Compound; Symmetry; System; Functional; Remark; Result
La3AuC; C2/m; 197Au Mössbauer spectrum; DFT (r2SCAN); -; "quadrupole splitting ΔEQ of Au -2.61 mm/s; main component Vzz of the EFG tensor at Au -24.3 ×10²¹ V/m²; EFG asymmetry parameter η at the Au site 0.23"
La4Au2N; Cmce, orthorhombic; -; DFT (r2SCAN); -; "main component Vzz of the EFG tensor at Au -25.9 ×10²¹ V/m²; EFG asymmetry parameter η at the Au site 0.76; magnitude of the Au quadrupole coupling constant 343 MHz; highest pure quadrupole resonance frequency of gold 187 MHz"
Ba5TaN4F2; Amm2, orthorhombic; -; DFT (r2SCAN); -; "fluorine 2p occupation number per atom 5.7; VBM-referenced center of mass of the occupied F 2p partial DOS -7.13 eV"
CoRh2Pt; P4/mmm, tetragonal; -; DFT (r2SCAN); -; "main component Vzz of the EFG tensor at Pt -2.25 ×10²¹ V/m²; EFG asymmetry parameter η at the Pt site 0.00"
ScFe3Ge2; P63/mmc, hexagonal; -; r2SCAN with spin–orbit coupling; -; "Sc orbital moment for magnetization along the c axis -0.013 Bohr magnetons; orbital magnetic moment of scandium with spins along the a axis -0.019 Bohr magnetons"
MoSeS; P-6m2; -; r2SCAN with spin–orbit coupling; The undoped crystal's own electrons and holes change the coefficient by 10 μV/K or more up to 10¹⁸ per cm³ at 600 K and up to 10¹⁹ at 900 K, and the second set's often at heavier doping and lower temperature too. Those values hang on the gap, and on giving electrons and holes the same relaxation time. r2SCAN usually makes a gap too narrow. HSE06 gives these bands a gap of 0.97 eV; Seebeck coefficient at zero doping and T = 300 K -201 μV/K
ZnIrTaO6; P42nm, tetragonal; -; DFT (r2SCAN); -; "magnitude of the Ir quadrupole coupling constant 448 MHz; highest pure quadrupole resonance frequency of iridium 225 MHz; EFG asymmetry parameter η at the Ta site 0.56"
Cs2CoPu3O12; P-1, triclinic; -; r2SCAN+U; -; "magnitude of the Co spin magnetic moment with spin-orbit coupling 2.84 Bohr magnetons; net spin moment μS from a spin-orbit calculation 8.69 μB per formula unit"
In4Se3S; P63mc; -; DFT (r2SCAN); signs depend on the cell's orientation; second-order nonlinear coefficient d33 0.02 pm/V
LaAuAsF; P4/nmm, tetragonal; 197Au Mössbauer resonance; DFT (r2SCAN); -; "quadrupole splitting ΔEQ of Au -0.02 mm/s; main component Vzz of the EFG tensor at Au -0.23 ×10²¹ V/m²; EFG asymmetry parameter η at the Au site 0.00"
Cu2BeSiS4; I-42m, tetragonal; V(Be)× center, Be-rich; DFT (r2SCAN); ends as Cu on Be's site beside a vacancy of Cu; defect formation enthalpy ΔHf 1.9 eV
AuSc5Se4; I4/m; 197Au Mössbauer spectrum; DFT (r2SCAN); -; "quadrupole splitting ΔEQ of Au -1.48 mm/s; main component Vzz of the EFG tensor at Au -14.0 ×10²¹ V/m²; EFG asymmetry parameter η at the Au site 0.00"